Computed values

Q: What does ωB97M-V//ωB97X-D3(BJ) give for the gas-phase dissociation SiF2(NH3)⁻ (in loosely held pieces) → SiF(NH3) + F⁻ (remark: not checked against measurements; the ion is at best metastable; a dipole-bound anion wouldn't show in this basis)?
A: The 0 K dissociation energy is 3.05 eV.

Task: estimate the ωB97M-V//ωB97X-D3(BJ) result for the gas-phase dissociation BMe2Cl⁻ → BMe2⁻ + Cl (remark: not checked against measurements; the ion is at best metastable).
Answer: 0 K dissociation energy 4.89 eV

Task: estimate the ωB97M-V//ωB97X-D3(BJ) result for the gas-phase dissociation SeMe(SiH3)⁺ → Se(SiH3) + CH3⁺ (remark: not checked against measurements).
Answer: 0 K dissociation energy 3.85 eV

Q: What does ωB97M-V//ωB97X-D3(BJ) give for the gas-phase dissociation CFBr2I⁺ → CBr2I⁺ + F (remark: not checked against measurements)?
A: The 0 K dissociation energy is 2.43 eV.

Q: What does ωB97M-V//ωB97X-D3(BJ) give for the gas-phase dissociation GeMe2(tBu)⁻ → GeMe2 + tBu⁻ (remark: not checked against measurements; a structure keeps a stray imaginary mode)?
A: The 0 K dissociation energy is 3.12 eV.

Task: estimate the ωB97M-V//ωB97X-D3(BJ) result for the gas-phase dissociation PO(OH)⁻ → P(OH) + O⁻ (remark: not checked against measurements).
Answer: 0 K dissociation energy 5.99 eV

Task: estimate the ωB97M-V//ωB97X-D3(BJ) result for the gas-phase dissociation AlCl2(OtBu)⁺ → AlCl(OtBu) + Cl⁺ (remark: not checked against measurements).
Answer: 0 K dissociation energy 8.47 eV

Task: estimate the ωB97M-V//ωB97X-D3(BJ) result for the gas-phase dissociation BH3(OMe2)⁺ → BH2(OMe2) + H⁺ (remark: not checked against measurements).
Answer: 0 K dissociation energy 8.94 eV

Task: estimate the ωB97M-V//ωB97X-D3(BJ) result for the gas-phase dissociation BHBr2⁺ → BBr2⁺ + H (remark: not checked against measurements).
Answer: 0 K dissociation energy 0.97 eV

Q: What does ωB97M-V//ωB97X-D3(BJ) give for the gas-phase dissociation SeMe(SMe)⁻ → SeMe⁻ + SMe (remark: not checked against measurements)?
A: The 0 K dissociation energy is 1.04 eV.

Q: What does ωB97M-V//ωB97X-D3(BJ) give for the gas-phase dissociation GeEt3Cl⁺ → GeEt3 + Cl⁺ (remark: not checked against measurements)?
A: The 0 K dissociation energy is 8.70 eV.

Task: estimate the ωB97M-V//ωB97X-D3(BJ) result for the gas-phase dissociation AlBr3(SMe2)⁻ (in loosely held pieces) → AlBr2(SMe2)⁻ + Br (remark: not checked against measurements).
Answer: 0 K dissociation energy 3.72 eV